Computed values

- Ba$_{2}$TiRuO$_{6}$ (I4/mmm, #139), neutral native O interstitial, supercell of 30 atoms: PBEsol density of electronic states g(E) within roughly 0.4 eV on either side of the Fermi level 0.299 states/eV per atom, spin polarisation in the vicinity of the Fermi level -39.58 %, total magnetic moment per cell 5.989 Bohr magnetons, largest on-site spin moment 1.165 Bohr magnetons
- A15 Mo$_{3}$Ir, Ta atom occupying a Mo lattice site, 16.7% Ta-doped: r2SCAN density of electronic states g(E) within roughly 0.4 eV on either side of the Fermi level 0.996 states/eV per atom
- Ba$_{6}$Mg$_{6}$AsP$_{5}$H$_{6}$ (P31m, #157): mBEEF volume per atom 21.8 Å³/atom
- Zn$_{3}$V$_{2}$O$_{8}$ (Cmce, #64), Ti atom occupying a vanadium lattice site, 1 in every 4 substituted: r2SCAN substitutional energy 0.74 eV
- NiAl$_{8}$ (I4/mmm, #139): vdW-DF-cx density of electronic states g(E) within roughly 0.4 eV on either side of the Fermi level 0.425 states/eV per atom
- (101) Ca$_{9}$In$_{4}$ surface (I4/m, #87), film thickness 4.9 Å: HSE06 theoretical E$_{gap}$ 0.00 eV
- TiSn$_{2}$PtSe$_{8}$ (P2/m, #10), neutral Pt on the Se site (next to 2 Sn and 1 Ti), supercell of 24 atoms: r²SCAN+rVV10 average displacement of first-nearest-neighbor atoms away from the defect site -0.273 angstrom, displacement d$_{max}$ of the most displaced host atom 0.401 angstrom
- (010) Ca$_{2}$ScOsO$_{6}$ surface (P2$_{1}$/c, #14), film thickness 5.6 Å: r2SCAN (remark: not the ground state) magnetization M 0.30 μB/atom
- HfPdSb (P$\bar{6}$2m, #189): PET-OMat-S (machine-learned potential) volume per atom 19.8 Å³/atom
- Cu$_{4}$Zn$_{3}$ (C2/m, #12): r2SCAN unit-cell parameter a 4.414 angstrom, unit cell dimension b 18.44 angstrom, unit-cell parameter c 2.636 angstrom, ρ$_{calc}$ 8.685 g cm⁻³, average nearest-neighbour interatomic distance 2.558 angstrom, average nearest-neighbor distance around Zn (CN = 12) 2.596 angstrom
- Ba$_{4}$RhO$_{6}$ (I4/mmm, #139), La atom occupying a Ba lattice site (6-fold site), 1 in every 12 substituted: PBEsol substitutional energy -2.27 eV
- (110) VWPd$_{4}$ surface (P4/mmm, #123), film thickness 7.7 Å: PET-OMat-S (machine-learned potential) surface formation energy 1.97 J/m²
- TiTaAl$_{4}$ (Cmcm, #63): HSE06 (remark: doubtful: it includes the strain energy of another functional's geometry) formation energy from the elements -0.40 eV per atom
- (11$\bar{2}$0) Ag$_{3}$Cu$_{2}$Al$_{3}$ surface (P3m1, #156), film thickness 5.7 Å: r2SCAN surface formation energy 1.00 J/m²
- Sb$_{2}$SnSe$_{5}$ (P1, #1): MS-B86bl electron band mass 0.98 m₀
- H$_{3}$OBr (R3m, #160), N atom occupying an O lattice site, 1 in every 9 substituted: PBEsol+D3(BJ) (remark: doubtful: differences from other cells or methods may come from unequal k-meshes, smearings or other settings) largest on-site spin moment 0.243 Bohr magnetons